| Compound | System | Theory | Minimum eigenvalue of the elastic dipole tensor P(q = +1), electron chemical potential at the VBM (positive for a defect that expands the host) [eV] | Intermediate principal value of the force dipole tensor (elastic dipole, positive for dilation of the crystal) in the +1 charge state, E_F at the valence band top [eV] | Largest principal value of the elastic dipole tensor in charge state +1 with the Fermi level at the VBM (positive for lattice expansion) [eV] |
|---|---|---|---|---|---|
| Si | gallium substitutional paired with a tellurium substitutional (Ga_Si–Te_Si), most stable geometry for each charge state | DD-r²SCAN | 9.3 | 9.9 | 9.9 |